With PET-MAD-S 1.6 (machine-learned potential), we obtain for KRb2Cl3 [P-3m1] an energy of formation of -2.25 eV/atom.

Calculations on CsMgBeCl5 [P1] with r2SCAN yield an energy of formation of -2.01 eV/atom.

Calculations on Cd2MgSTe2 [P3m1] with r2SCAN yield an energy of formation of -0.83 eV/atom.

With HSE06, we obtain for AlGaIn4P2As4 [P1] an energy of formation of -0.40 eV/atom.

With PBEsol, we obtain for VTaZrSi6 [P2] an energy of formation of -0.57 eV/atom.

With optB88-vdW, we obtain for TiBaN2 [I-42d] an energy of formation of -1.51 eV/atom.

With r2SCAN, we obtain for KGeSb [R3m] an energy of formation of -0.34 eV/atom.

With r2SCAN, we obtain for TaHfN [Pmn21] an energy of formation of -1.21 eV/atom.

Experiment gives MoB2 (hexagonal, P6/mmm) a formation enthalpy of -96.2 kJ/mol (298 K). Calculations on MoB2 [Pmmn] with PBEsol yield an energy of formation of -0.38 eV/atom.

Calculations on PdPt4MgSb [P4/mmm] with PET-OMat-S (machine-learned potential) yield an energy of formation of -0.49 eV/atom.

Calculations on Li2Ca2SbBi [P-6m2] with HSE06 yield an energy of formation of -0.97 eV/atom.

Calculations on HfWSe3Te [P3m1] with OFR2 (remark: doubtful: it includes the strain energy of another functional's geometry) yield an energy of formation of -0.68 eV/atom.